{"formula": "cubic lutetia", "measured": "a = 10.391 Å", "xc": "PBEsol", "remark": "doubtful", "unit-cell edge length a [Å]": 10.31}
{"formula": "GeSi2O6", "sg": "No. 5", "case": "uniaxially strained by +0.75% along [001]", "xc": "PBE", "unit-cell edge length a [Å]": 8.789, "unit-cell parameter b [Å]": 4.999, "unit cell dimension c [Å]": 5.617, "ρ [g/cm³]": 3.025, "mean nearest-neighbour distance [Å]": 1.645, "d_min(Ge–first shell) [Å]": 1.752}